Simulation summary

When an O atom (bonded to 2 In and 2 Zn; 3.68 Å from the defect) at an O vacancy holding one H (charge +1; as H on metal; the missing O was bonded to 3 In and 1 Zn; nearest metals Zn at 1.8 Å, In at 2.2 Å, In at 2.3 Å, In at 2.5 Å and Zn at 3.0 Å) in amorphous form of InGaZnO4 is calculated with LAK on r2SCAN geometries (remark: such values missed their lab check; a learned potential made the glass), the nuclear quadrupole coupling constant C_Q of ¹⁷O is -2.77 MHz.